Calculated properties

(101)-oriented α-cristobalite SiO2 with a single-silanol surface concentration of 4.9 × 10¹⁴ cm⁻², C atom (in C7H9O2Si; bonded to 2 C and Si) of the adsorbed product of the step O-SiPh(OMe)2* + H2O → O-SiPh(OH)(OMe)* + MeOH (earlier: SiPh(OMe)3 binds at O-H and loses OMe as MeOH), coverage 0.61 per nm² by r2SCAN on r2SCAN+rVV10 geometries (remark: the product may have lower forms) -> ground-state Bader charge of C -0.70 e, C Bader charge (core-hole state, incl. hole charge) -1.51 e, screening electrons gained by the adsorbate with the core hole (Bader count, which overstates charge transfer) 0.07